| Crystal | System | Theory | Remark | Result |
|---|---|---|---|---|
| amorphous Al2O3 with 7.2 OH per nm² | reaction O-H* + AlMe2(OiPr) → O-AlMe(OiPr)* + CH4 (AlMe2(OiPr) = isopropoxodimethylaluminium) at a full inhibitor layer of aniline (bound by aniline + OH* → C6H6N* + H2O; 4.5 per nm²), 1.11 nm² cell | r²SCAN+rVV10 | not checked against measurements; one patch of a glass that a learned potential made; the slab has a lower form | transition-state energy relative to the separated reactants 0.66 eV; activation barrier relative to the adsorbed state 1.20 eV; increase in TS energy caused by the inhibitor, relative to the uninhibited surface, each at its best site 2.56 eV; energy of the separated products relative to the separated reactants -1.25 eV |
| pristine Mo(110) | reaction OctSH → C8H17S* + H* (by C-H scission; OctSH = 1-octanethiol), lateral cell area 1.54 nm², under 10 Pa of gas | transition-state theory on optB88-vdW//r²SCAN+rVV10 | r2SCAN+rVV10 missed its lab check on sticking probabilities; assumes that the H is carried off; with estimated vibrations | log10(r_net / s⁻¹) per site at 150 °C, competing reactions neglected 3.1; log10(r_net / s⁻¹) per site at 250 °C, competing reactions neglected 4.2; log10(r_net / s⁻¹) per site at 350 °C, competing reactions neglected 4.2; log10(r_net / s⁻¹) per site at 450 °C, competing reactions neglected 4.2 |
| N2H4* on Ru(10-15) | - | rev-vdW-DF2 | - | vibrational zero-point energy change accompanying adsorption 0.07 eV; Bader charge on the adsorbate (net) 0.17 e; adsorption-induced work function change at a coverage of one adsorbate per 1.35 nm² -0.98 eV; wavenumber of the stiffest harmonic adsorbate mode 3413 cm^-1 |
| amorphous InGaZnO4 | O atom (bonded to 3 Ga; 2.96 Å from the defect) at interstitial H (charge +1; as a hydroxyl; nearest metals Ga at 2.4 Å, Ga at 2.5 Å, Zn at 2.7 Å, Ga at 3.0 Å and Ga at 3.1 Å) | r2SCAN | not checked against measurements; a learned potential made the glass; without the cell's charged background, about 0.2 eV higher per unit of positive charge; with the core hole its sign may differ | O 1s binding energy shift without final-state effects, relative to the O average in the defect-free film 0.16 eV; O 1s binding energy shift in the initial-state approximation, relative to the same atom without the defect 0.03 eV |
| gaseous SO2Br2 | name: dibromodioxosulfur | ωB97M-V//ωB97X-D3(BJ) | - | bromine 4p content of the orbital containing the added electron in the relaxed negative ion 59 %; sulfur 3s content of the orbital containing the added electron in the relaxed negative ion 14 %; oxygen 2p content of the orbital containing the added electron in the relaxed negative ion 14 %; sulfur 3p content of the orbital containing the added electron in the relaxed negative ion 9 %; root-mean-square orbital radius r_rms of the excess electron (relaxed anion) 2.4 Å |
| sphalerite-type ZnO with Be occupying 33.3% of the cation sublattice | fully relaxed, single Zn32Be16O48 SQS | HSE06 on r²SCAN+rVV10 geometries | not checked against measurements | energy relative to the wurtzite-type (B4) structure 8.3 meV per formula unit |
| InGaZnO4:Sc (R3m, 25% substitution on the In site, [Sc] = 3.1×10²¹ cm⁻³) | crystalline, separate Ga and Zn layers, periodic dopants (q = 0), undoped r2SCAN cell, w/o SOC | HSE06 on r²SCAN geometries | not checked against measurements | conduction-band velocity normalised to the undoped value, after correction for supercell folding, at the energy to which one electron per dopant would fill the band 0.96; unfolded CB spectral weight at EF assuming 1 e⁻ per dopant 94 %; Sc contribution to the conduction band at the energy reached by filling it with one electron per dopant 2.5 %; contribution of the replaced host atom to the conduction band before doping, at the Fermi level for one electron per dopant 5.7 % |
| wurtzite-structure GaN containing 4.17 at.% zinc and 4.17 at.% germanium relative to total cations | fully relaxed, single Ga44Zn2Ge2N48 SQS | PBEsol | not checked against measurements | clamped static relative permittivity perpendicular to the c axis 10.25; c-axis static dielectric constant, strain-clamped 11.33 |
| an adatom of S on free-standing monolayer h-BN | - | r²SCAN+rVV10 with spin–orbit coupling | such values missed their lab check | transition level ε(0/-1) measured from the VBM 3.06 eV; vacuum-referenced (0/-1) charge transition level -2.98 eV |
| Cu_5 cluster on α-cristobalite SiO2(101) (4.9 NH2/nm²) | not reacted with the substrate | PBEsol | the same calculation in r2SCAN+rVV10 missed its lab check; may include a change of the surface itself; the surface is metastable, as it has a lower form; the flat form isn't level | energy of the heaped or upright form less the flat-lying form -0.54 eV |
| the 180° domain wall on (010) in polar orthorhombic (Pca21) Hf0.750Ti0.250O2 | with the tetragonal pattern kept and the polar layers in register, one random arrangement of 216 sites | r²SCAN on r²SCAN+rVV10 geometries | not checked against measurements | domain wall energy density 410 mJ/m²; mean barrier for the wall to move one step, held flat (with oxygen staying in its cation tetrahedron) 218 mJ/m² |
| Ir(111) with a terrace F coverage of 1.0 nm⁻² | etch step *IrF5 + *F → IrF6(g) (the Ir is an adatom, and takes F from the terrace), 1.02 nm² surface cell | r²SCAN+rVV10 | the open-shell product is less sure | zero-point correction to the reaction energy to the separated products 0.03 eV |